Computed values

## isolated neutral Hf–Au atom pair, zero of energy at infinitely separated atoms, lowest electronic state obtained
scalar-relativistic LDA results
remark: not checked against measurements; lacks spin-orbit coupling, which matters here
V(r = 1.8 Å): 3.435 eV
V(r = 2 Å): -1.509 eV
V(r = 2.2 Å): -3.412 eV

## bare Ru(0001) surface, C atom (bonded to H, 2 C and Ru; one of 5 alike) of intact adsorbed RuCpEt(CO)2, surface coverage 0.99 nm⁻²
PBEsol ΔSCF on r2SCAN+rVV10 geometries results
remark: its lab check passed, but had no case like this; at best metastable, as a reacted form is lower
C 1s core-electron binding energy (CEBE) from E_F on a scale anchored to one measured line: 284.61 eV

## ZnGaInO4 (space group P2/m), vacancy on the oxygen sublattice complexed with a vacancy on the oxygen sublattice (V_O–V_O), cation-ordered cell, pair of O sites: 1 Ga + 3 In neighbours, average bond length 2.15 Å, and 1 Ga + 3 In neighbours, average bond length 2.15 Å, M = 1 μB at charge +3, M = 0 μB at charge +2
hybrid DFT (HSE06) results
remark: one charge is never the lowest (negative U)
configuration-coordinate difference ΔQ between the q = +3 and q = +2 equilibrium geometries: 4.94 amu^½ Å
largest atom displacement on changing charge state, +3/+2: 0.21 angstrom

## β-Si3N4(0001) with 6.0 NH2 and 6.0 NH per nm², etch step (*N)2(*NH)Si(OH) + HCl(g) → (*N)2SiCl(OH)···*NH2 (HCl adding across the Si-N back bond (to *NH)), 1.50 nm² cell
HSE06-D3(BJ)//r2SCAN+rVV10 results
remark: not checked against measurements
reactant adsorption energy (negative if bound): -0.59 eV

## V_O near the a-Al2O3/a-InGa3Zn2O8 interface, mixed Al/Ga coordination (2 Al, 1 Ga), 1.9 Å inside a-Al2O3 from interface 1
HISS results
remark: one site in one model; shallow levels aren't counted; a nearby site is lower; a lower state of another sort isn't counted; a lower structure may be missing
stable charge state across the a-InGa3Zn2O8 band gap: 2 e

## amorphous In-Sb-O (In:Sb = 5:1)
hybrid DFT (HSE06) results
remark: a learned potential made the glass; not checked against measurements; this method's gaps are too narrow, to judge by measurements on In-Ga-Zn oxides; larger cells give narrower gaps
theoretical band gap counting localized tail states as band states: 2.04 eV

## zircon-type ZrSiO4, vacancy on the zirconium sublattice (V_Zr), charge -4, atom: O with 1 Si at 1.59 Å and 1 Zr at 2.06 Å, 2.2 Å from the defect
PBEsol ΔSCF on r2SCAN geometries results
remark: such values missed their lab check
E_B(O 1s) − E_B(O 1s, perfect crystal): -2.16 eV

## HfAl2O5 in the amorphous state, one H2O molecule, min.-energy site, 1 cell, d(center–nearest atom) = 2.27 Å in pristine glass, min. contact d(H···O) = 1.44 Å
rev-vdW-DF2 on r2SCAN+rVV10 geometries results
remark: not checked against measurements; a learned potential made the glass; for the intact gas, which may also react with the glass
E(host + dissolved gas) − E(host) − E(free gas): -0.31 eV

## isolated gold adatom on TiN(111) with NH groups filling all nitrogen sites of the next growth layer, unreacted with the surface
RPBE results
remark: the same calculation in r2SCAN+rVV10 missed its lab check; an idealized termination
E_bind vs. free atom (> 0 if bound): 1.13 eV

## pristine Mo(110), reaction Hf(NMe2)4 → C8H23HfN4* + H* (by C-H scission; Hf(NMe2)4 = tetrakis(dimethylamido)hafnium) at a full inhibitor layer of butanal (bound by butanal → C4H7O* + ½ H2; 5.9 per nm²), 10 Pa gas pressure, 1.54 nm² cell
transition-state theory on optB88-vdW//r2SCAN+rVV10 results
remark: not checked against measurements; a higher saddle may lie on the way; a product has no bond to the surface, and might desorb; with estimated vibrations
log10 of the reverse rate constant in s⁻¹ at 250 °C: -6.8

## polar orthorhombic ZrO2 (space group 29) with cation-site Y at 6.25% and compensating O vacancies on 1.56% of the O sublattice, (001) layer, +3% biaxial strain, one quasi-random Zr30Y2O63 structure, lowest polarization-inversion path found with no constraint on the path, 32 formula units
HSE06 on r2SCAN+rVV10 geometries results
remark: not checked against measurements; the path passes a structure below both polar states; its saddle is one of uniform reversal
energy barrier to polarisation reversal, ΔE_b: 8.7 meV per formula unit

## gas-phase ion-pair formation e⁻ + Nb(NtBu)(OH) → Nb(OH)⁻ + NtBu⁺ (rearranged) + e⁻
r2SCAN-D4//ωB97X-D3(BJ) results
remark: not checked against measurements; a ground state's spin is unsure
thermochemical threshold at 0 K: 10.56 eV

## wurtzite Al0.75Sc0.25N containing 16.7 at.% yttrium relative to total cations, (0001) layer, -3% biaxial strain, one quasi-random Al28Sc12Y8N48 structure, lowest polarization-inversion path found with no constraint on the path, 48 formula units
DFT-PBEsol results
remark: not checked against measurements
energy barrier to polarisation reversal, ΔE_b: 51.2 meV per formula unit

## CaSi2 (space group R-3m), Si vacancy
r2SCAN + transition-state theory with r2SCAN vibrations results
remark: this method missed its lab check on diffusion in compounds
base-10 logarithm of the point-defect diffusivity (cm²/s) at 300 °C for migration within the basal plane: -5.7

## gaseous Cu(OH), name: hydroxocopper
ωB97X-D3(BJ) results
ZPE: 0.325 eV

## Sn_2 cluster supported on a WSe2 monolayer, lowest-energy structure found, unreacted with the surface
HSE06+D3(BJ)//r2SCAN+rVV10 results
remark: the same calculation in r2SCAN+rVV10 missed its lab check
per-atom dissociation energy of the supported cluster into isolated adatoms: 0.85 eV
energy to remove one atom from the cluster as an isolated adatom: 1.71 eV
E_bind per atom, free-atom reference (positive = stable): 2.06 eV

## interfacial Al in the Cu(111)/Ti-TiN(111) coincidence interface (Ti-terminated TiN), one solute per 0.66 nm² of interface, lattice-matched at 4:3 surface cells with a 30° twist, mismatch strain of -2.4% and -2.4% taken up by TiN
DFT (r2SCAN) results
remark: not checked against measurements; an idealized interface, with no sites tried inside the TiN
minimum segregation energy over all sites, relative to a substitutional site in bulk Cu (negative if bound): -0.16 eV

## amorphous In-Ga-Zn oxide (In:Ga:Zn = 1:2:1), O atom (bonded to 2 Ga and 1 Zn; 3.21 Å from the defect) at interstitial H (charge -1; as H on metal; nearest metals Zn at 1.6 Å, In at 1.9 Å, Ga at 2.8 Å, In at 2.9 Å and In at 2.9 Å)
DFT (r2SCAN) results
remark: not checked against measurements; a learned potential made the glass; usually not the lowest form at this charge; without the cell's charged background, about 0.2 eV higher per unit of positive charge; with the core hole its sign may differ
initial-state oxygen 1s core-electron binding energy minus its mean value in the film without defects: -0.26 eV
initial-state oxygen 1s core-electron binding energy minus that of the same atom without the defect: -0.09 eV

## a rearranged form of bare monoclinic HfO2(001), after replacing 5.7 O per nm² by 2 Br each, 1.05 nm² cell
RPBE//r2SCAN+rVV10 results
remark: a rebuilt layer, which a real surface needn't reach
E_vac(modified) − E_vac(unmodified), each relative to the potential deep in the slab: 0.53 eV

## H-covered Si(001)-2×1, band of the Ge-H stretch of GeH bonded to Ge and two Si (2 modes per cell) at the reacting site before the step BH3(g) + H* → BH2* + H2(g) (at a surface Ge atom next to Ge), 2.4 nm² cell
r2SCAN+rVV10 results
remark: not checked against measurements; this method's intensities are noisy on Si and Ge, and weak ones by twofold or more
absolute IR intensity A per cell (E-field perpendicular to the surface): 52 km/mol

## wurtzite GaN, vacancy on the gallium sublattice complexed with a vacancy on the nitrogen sublattice (V_Ga–V_N), defect charge +1, electron spin 1/2, point symmetry ~C1
DD-PBE0 on HSE06 geometries results
net unpaired spin on all gallium atoms combined: -0.01 electrons
net unpaired spin on all nitrogen atoms combined: 1.01 electrons

## α-cristobalite SiO2(101) with 4.9 single silanols per nm², etch step (*O)GeF3 + HCl(g) → *OH + GeClF3(g) (HCl breaking the last Ge-O back bond; once the site has reacted with 2 HF; Ge in place of the reacting Si atom; the site also has a dative bond to *OH), 1.63 nm² cell
rev-vdW-DF2//r2SCAN+rVV10 results
remark: not checked against measurements
reactant adsorption energy (negative if bound): -0.36 eV
ΔE (separated reactants → separated products): -0.14 eV
ΔE_rxn (separated reactants → separated products, best site found): -0.30 eV
ΔE_rxn from isolated reactants to adsorbed products (before desorption): -0.59 eV

## InF3(01-12) surface, reaction In(acac)2* + F* + Sn(acac)2(g) → In(acac)3* + SnF(acac)(g) at a top In atom (originally bonded to 6 F), in-plane supercell area: 1.17 nm2
RPBE//r2SCAN+rVV10 results
remark: not checked against measurements; a state may be metastable; crowded by its periodic images
reaction energy of ligand uptake: 1.62 eV

## t-ZrO2 (101) slab in vacuum (P42/nmc, 8 cation layers), orientation given for a 3.6 × 3.6 × 5.2 Å bulk cell, each surface carrying 4 adsorbed H2O per 45 Å²
r2SCAN on r2SCAN+rVV10 geometries results
remark: the same calculation in r2SCAN+rVV10 missed its lab check
γ_surf (mean of both faces, relative to the crystal and free H2O at 0 K): -0.32 J m⁻²
ΔE per adsorbed H2O with respect to the clean film (negative when adsorption is favored): -1.109 eV